Crystal  Symmetry  System  Method  Remark  Substitution energy [eV]
YbNiSb  F-43m  Al substituting for Ni, 1 in 8  DFT (r2SCAN)  doubtful  0.05
Bi3SbSeTe5  R3m  I substituting for Se, 1 in 4  r²SCAN+D3(BJ)  -  0.39